First-principles data

Q: What does DFT-LDA give for orthorhombic Li2MgCl4 (Cmmm, No. 65)?
A: The energy of formation is -2.13 eV/atom.

Q: What does rVV10 give for CoCu2In3 (P-3m1)?
A: The energy of formation is 0.17 eV/atom.

Task: estimate the MACE-MPA-0 (machine-learned potential) result for hexagonal SrLiSb (P63/mmc, No. 194).
Answer: energy of formation -0.94 eV/atom

Task: estimate the HSE result for tetragonal CaGe4O4 (I41/amd, No. 141) (remark: doubtful: two programs disagree under PBEsol).
Answer: energy of formation -0.74 eV/atom

Q: What does SevenNet-0 (machine-learned potential) give for VMn2Ge (P4/mmm) (remark: doubtful: it relaxed to a cell whose proportions differ from the given one's by over 8%)?
A: The energy of formation is -0.22 eV/atom.

Q: What does optB86b-vdW give for trigonal Mg6Pt2Ag (P-3m1, No. 164) (remark: doubtful: it includes the strain energy of another functional's geometry)?
A: The energy of formation is -0.48 eV/atom.

Q: What does LAK give for tetragonal ScPt5As (P4/mmm, No. 123) (remark: doubtful: it includes the strain energy of another functional's geometry)?
A: The energy of formation is -0.81 eV/atom.

Task: estimate the PET-OMat-S (machine-learned potential) result for Ru3Ni (P4/mmm).
Answer: energy of formation 0.15 eV/atom

Task: estimate the GGA-PBEsol result for tetragonal TiFe2Ga5 (I4/mmm, No. 139).
Answer: energy of formation -0.27 eV/atom

Task: estimate the r²SCAN result for monoclinic Ti2Nb4Ni9 (Cm, No. 8).
Answer: energy of formation -0.17 eV/atom

Task: estimate the rVV10 result for monoclinic C10H4Cl2N4S4 (P21/c, No. 14).
Answer: energy of formation 0.09 eV/atom

Task: estimate the PET-OMat-S (machine-learned potential) result for rhombohedral Cs3Rb2CuSbP (R3m, No. 160).
Answer: energy of formation -0.29 eV/atom

Task: estimate the PET-MAD-S 1.6 (machine-learned potential) result for cubic RhIn2 (Fm-3m, No. 225).
Answer: energy of formation -0.41 eV/atom

Task: estimate the BEEF-vdW result for rhombohedral Fe2S3 (diiron trisulfide) (R-3, No. 148).
Answer: energy of formation -0.37 eV/atom

Task: estimate the BEEF-vdW result for rhombohedral Zr4Ru (R-3m, No. 166).
Answer: energy of formation -0.24 eV/atom

Task: estimate the TPSS result for orthorhombic FeAlSi2 (Cmcm, No. 63) (remark: doubtful: it includes the strain energy of another functional's geometry).
Answer: energy of formation -0.34 eV/atom

Q: What does DFT-LDA give for monoclinic C6F4Cl2 (P21/c, No. 14) (remark: doubtful: it includes the strain energy of another functional's geometry)?
A: The energy of formation is -0.67 eV/atom.

Task: estimate the PET-OMat-S (machine-learned potential) result for tetragonal CrFe5Al2 (I4/mmm, No. 139).
Answer: energy of formation -0.16 eV/atom

Q: What does PET-OMat-S (machine-learned potential) give for tetragonal Sc2V2SiGe (I4mm, No. 107)?
A: The energy of formation is -0.61 eV/atom.

Q: What does MS-B86bl give for tetragonal Ir2Cu2Al3 (I4mm, No. 107) (remark: doubtful: it includes the strain energy of another functional's geometry)?
A: The energy of formation is -0.56 eV/atom.

Task: estimate the PET-OMat-S (machine-learned potential) result for tetragonal MoFe2Ni5 (I4/mmm, No. 139).
Answer: energy of formation 0.03 eV/atom

Task: estimate the GGA-PBEsol result for trigonal NaMgYI6 (P312, No. 149).
Answer: energy of formation -1.44 eV/atom

Task: estimate the RPA@r2SCAN result for tetragonal ScRh2NiB (P4/mmm, No. 123) (remark: doubtful: it includes the strain energy of another functional's geometry).
Answer: energy of formation -0.69 eV/atom

Q: What does SevenNet-0 (machine-learned potential) give for triclinic NbCrPt14 (P-1, No. 2)?
A: The energy of formation is -0.26 eV/atom.